PBEsol predicts that SnZnHgSe3S (P1) has a hole effective mass (harmonic mean over directions) of 0.242 m0 and a ΔH_mix relative to HgZnSnS4 (I-4) and HgZnSnSe4 (I-4) of 1.407 meV/atom.